the reaction SiCl* + H* → HCl* + Si* on Si-terminated tetragonal MoSi2(112) precovered with 14.5 O per nm², 1.24 nm² cell by r2SCAN+rVV10//rev-vdW-DF2 (remark: the same calculation in rev-vdW-DF2 missed its lab check on clean surfaces' barriers; the layer has a lower arrangement that the search missed; the barrier may be too high, as the path starts above the reactants' lowest state; the surface itself rearranges; the layer rearranges into a higher form than its reference, and a lower one may exist; may include a further rebuilding of the surface) → energy of the transition state less that on the clean surface, both relative to the gas 2.41 eV
Ru(dmpd)2 adsorbed on Ru(0001) precovered with 7.5 NH per nm², 1.59 nm² cell, dmpd: 2,4-dimethylpentadienyl by r2SCAN+rVV10//rev-vdW-DF2 (remark: the same calculation in rev-vdW-DF2 missed its lab check on clean surfaces) → adsorption energy (negative if bound) -0.54 eV
polar orthorhombic (Pca21) Hf0.5Zr0.5O2, (001) film at +3% biaxial strain, one quasi-random Hf16Zr16O64 cell, uniform polarization reversal with the polar and spacer layers swapping roles by DFT-LDA (remark: the same calculation in r2SCAN+rVV10 missed its lab check; real films switch at far lower fields) → intrinsic coercive field from the path's steepest slope (forward) 32.9 MV/cm, intrinsic coercive field from the path's steepest slope (backward) 36.1 MV/cm
Ir(cyclo[C(CH2)CHCHCHCH])(chd) adsorbed on Ir(211), chd: 1,3-cyclohexadiene by RPBE//rev-vdW-DF2 (remark: the same calculation in rev-vdW-DF2 missed its lab check; a pose with a barely broken bond is lower; some starts fell apart, so it may be short-lived) → formation energy (against Ir(s), CH4(g) and H2(g)) 12.79 eV
aqueous cleavage of the Si-N bond of SiF3-N(SiH3)2 (a cluster model of silicon nitride) by NH2OH (by its O), 3 further explicit waters, etchant at 1 mol/L, associative path by LC-ωPBE-D3(BJ)/SMD//B3LYP-D4 (remark: this method missed its lab check) → Gibbs energy of the reactant complex relative to the separated reactants (25 °C) 31.1 kJ/mol, Gibbs energy of the first transition state relative to the separated reactants (Si-O forms and H transfer, 25 °C) 42.3 kJ/mol, Gibbs energy of the first intermediate relative to the separated reactants (adduct, 25 °C) -26.9 kJ/mol, Gibbs energy of the second transition state relative to the separated reactants (2 H transfers, 25 °C) 24.4 kJ/mol, Gibbs energy of the second intermediate relative to the separated reactants (adduct, 25 °C) 11.0 kJ/mol, Gibbs energy of the third transition state relative to the separated reactants (Si-O forms, 25 °C) 31.6 kJ/mol
D022 Al3Nb(112) / 7 atomic planes of Ta-terminated rock-salt TaN(111) / D022 Al3Nb(112) junction, listed from the bottom up, matched at 3:10:3 surface cells, strained by up to 1.4%, each crystal's close-packed rows turned from the last one's by 28° then 28°, the two leads aligned by r²SCAN (remark: an idealized interface; a lower structure may exist) → interlayer spacing (between the lower Al3Nb and the TaN) 2.44 Å, shortest Al-N distance (between the lower Al3Nb and the TaN) 3.52 Å, shortest Al-Ta distance (between the lower Al3Nb and the TaN) 2.62 Å, shortest Nb-Ta distance (between the lower Al3Nb and the TaN) 2.78 Å
bare (111)-oriented rhodium surface, C atom (bonded to 3 H and Si; C-Si 1.86 Å; one of 5 alike) of intact adsorbed SiMe3(NHSiMe3), coverage 1.01 per nm² by PBEsol ΔSCF on r2SCAN+rVV10 geometries (remark: its lab check passed, but had no case like this; at best metastable, as a reacted form is lower) → core-level C 1s binding energy (from the Fermi level, calibrated to one measured line) 283.65 eV
rutile TiO2 with 1 Ge for Ti in 8 formula units, (001) film at 0% biaxial strain, space group C2/m by DFT-LDA (remark: not checked against measurements) → strain energy relative to the stress-free cell 0.0 meV per formula unit, mean in-plane stress (positive if tensile) 0.0 GPa
(101̄5) twin–matrix interface in WC-type WC by r²SCAN (remark: not checked against measurements; a lower structure may exist) → work of separation 6.32 J/m²
InGaZnO₄ (amorphous), O atom (bonded to 1 In, 2 Ga and 1 Zn; 2.85 Å from the defect) at an O vacancy holding two H (charge +2; as one H on metal and a hydroxyl; the missing O was bonded to 1 In, 1 Ga and 1 Zn; nearest metals Zn at 1.9 Å, Ga at 2.0 Å, In at 2.5 Å, Ga at 2.7 Å and Ga at 3.1 Å) by LAK on r2SCAN geometries (remark: such values missed their lab check; a learned potential made the glass) → quadrupole coupling C_Q of ¹⁷O 3.30 MHz
Mo (110), bare, reaction Mo(NtBu)2(NMe2)2 → Mo(NtBu)2(NMe2)* + NMe2* (Mo(NtBu)2(NMe2)2 = bis(tert-butylimido)bis(dimethylamido)molybdenum) at a full inhibitor layer of 3-hexyne (bound by hexyne → C6H9* + ½ H2; 3.3 per nm²), less one molecule per cell,, 1.54 nm² cell, gas at 10 Pa by transition-state theory on rev-vdW-DF2//r2SCAN+rVV10 (remark: not checked against measurements; a product has no bond to the surface, and might desorb; from a constrained structure, not a true saddle; with estimated vibrations) → log10 of the net rate per site in s⁻¹, ignoring competing reactions (150 °C) -33.2, log10 of the net rate per site in s⁻¹, ignoring competing reactions (250 °C) -28.3, log10 of the net rate per site in s⁻¹, ignoring competing reactions (350 °C) -24.9
CH2C adsorbed on Si-terminated Mo5Si3(110) by rev-vdW-DF2 → shortest bond from adsorbate C to surface Si 1.86 Å, shortest bond from adsorbate C to surface Mo 2.28 Å, C-C bond length within the adsorbate 1.41 Å, C-H bond length within the adsorbate 1.09 Å